First-principles data

LaAgOSe (P4/nmm), (001) surface by r2SCAN => surface formation energy 0.84 J/m2
CsTi4Ru10Al4As2 (I4/mmm) by r2SCAN => net magnetization 0.00 Bohr magnetons per atom
La2BiO2 (P2_1/c) by HSE06 with spin-orbit coupling => HSE06 direct–fundamental gap difference including SOC 0.27 eV, decrease in the HSE06 bandgap on including SOC 0.12 eV
SnGe6Si (I-42m) by the study of doping limits (r2SCAN+rVV10, against HSE06's band edges) => p-type pinning energy relative to the VBM -1.48 eV, depth of the n-type pinning level below the bottom of the conduction band -0.67 eV
LiAgF4 (Cmc21) by r2SCAN+rVV10 => cell volume per atom 11.9 Å3/atom
CuZn23Mo7TcN32 (Cm), spin-paired calculation by r2SCANh => mass per unit volume 6.00 g/cm^3
VW2C3 (P6_3/mmc) by r2SCAN => shear elastic modulus 235 GPa, Young's modulus 580 GPa
Au6Ga2Al (P-62m), no spin by r2SCAN => cell volume per atom 16.9 Å3/atom
RhAl (P2_13), (100) surface by r2SCAN => WF 4.72 eV
ZrH2CO5 (P2_1) by a learned potential, on a structure that the potential relaxed and DFT didn't => equilibrium volume V0 from ML force field relaxation only (no DFT relaxation) 8.32 Å3/atom, E_f (MLIP energy and geometry, not DFT-relaxed) -2.064 eV atom⁻¹, MLP-predicted formation energy with respect to competing phases for a structure relaxed by the MLP only, without DFT 71 meV/atom
L21 Ru2HfAl, (210) surface by r2SCAN => WF 4.03 eV
Sr4Ti4Ge5O22 (P2_1/c) by HSE06 => calculated Eg (direct) 3.90 eV, calculated Eg (with SOC) 3.90 eV, mass per unit volume 4.72 g/cm^3, energy above the lowest-energy combination of other phases 28 meV/atom
double perovskite La2MnTiO6 by r2SCAN+U => calculated Eg (direct) 2.22 eV, calculated Eg (with SOC) 2.22 eV
PbSnF4 (P4/mmm) by r2SCAN => ε_elec from r2SCAN 3.42
PbTa2O7 (C2/c) by r2SCAN => mass per unit volume 8.93 g/cm^3, energy above the lowest-energy combination of other phases 42 meV/atom, cohesive energy (E_coh) 6.31 eV atom⁻¹
AlTe (P-3m1) by r2SCAN+rVV10 => shear elastic modulus 15 GPa, Young's modulus 37 GPa
Cu2ZrO4 (I4_1/a), (101) surface by r2SCAN+U => surface formation energy 1.74 J/m2
Ni14Pd2B (I4/mmm) by r2SCAN (remark: the magnetic order is undecided) => net magnetization 0.53 Bohr magnetons per atom
TiV2ZnC2 (P-6m2), interstitial He by r2SCAN => E_bind (single He interstitial) -1.57 eV, change in cell volume induced by one extra helium atom 4.9 Å^3, change in total magnetization of the cell upon insertion of one He atom 0.00 μ_B
Rh5Cd2B2As (P4/mbm), interstitial H by LDA => E_bind (single H interstitial) -0.51 eV, change in cell volume induced by one extra hydrogen atom 4.1 Å^3, change in total magnetization of the cell upon insertion of one H atom 0.00 μ_B
MAX-phase Ti2GeC by r2SCAN => incompressibility 166 GPa [experimental value: bulk modulus 211 GPa (MAX phase)]
InSn2Bi (I-42d) by r2SCAN+rVV10 => net magnetization 0.00 Bohr magnetons per atom
CuMg14AlO16 (Pmmm) by the study of doping limits (r2SCAN, against HSE06's band edges) => depth of the n-type pinning level below the bottom of the conduction band 3.66 eV, p-type pinning energy relative to the VBM 0.24 eV, doping limit (lesser of n-type and p-type) 0.24 eV
CsMgAlTe3 (C2/c) by r2SCAN+rVV10 => cell volume per atom 37.4 Å3/atom
PdIn2 (Pm-3m) by r2SCAN => shear elastic modulus 26 GPa, Young's modulus 70 GPa
AgMo3O10 (P2/c) by HSE06 => calculated Eg (direct) 2.66 eV, mass per unit volume 4.62 g/cm^3, energy above the lowest-energy combination of other phases 59 meV/atom
wurtzite CoO (P63mc) by r2SCAN+U => ΔHf -1.23 eV atom⁻¹ [experimental value: CoO (cubic, Fm-3m): formation enthalpy -237.9 kJ/mol (298.15 K)]
Ba4IrO7 (P-1) by HSE06 => calculated band gap 2.18 eV
α-PbTeO3 by r2SCAN => ΔHf -1.21 eV atom⁻¹
CrCo7As24 (R-3) by r2SCAN (remark: the magnetic order is undecided) => net magnetization 0.09 Bohr magnetons per atom
Ba3(O2)4 (P21/m) by r2SCAN (remark: the magnetic order is undecided) => maximum local magnetic moment 0.34 μ_B, magnetic polarization J 0.12 T, energy of the lowest non-ferromagnetic order relative to the ferromagnetic state 0.0 meV per magnetic atom
OsBeSi (Pnma) by r2SCAN => net magnetization 0.00 Bohr magnetons per atom